First-principles data

monoclinic InAlGaN3 in Cm, No. 8
functional: PBEsol+D3(BJ)
mixing enthalpy with respect to Cm InGa2N3 and Cm InAl2N3: -3.033 meV per atom